We ran optB88-vdW//rev-vdW-DF2 on the elementary step N<sub>2</sub>O* → N<sub>2</sub>* + O* on C<sub>6</sub>H<sub>6</sub>-covered Mo(110) with 1.7 preadsorbed C<sub>6</sub>H<sub>6</sub> per nm² (simulation cell of 1.75 nm² in the surface plane) (remark: the same calculation in rev-vdW-DF2 missed its lab check on clean surfaces' barriers; an adsorbed state may be short-lived; it may split as it lands) and found that its activation barrier from the adsorbed reactant is 0.01 eV.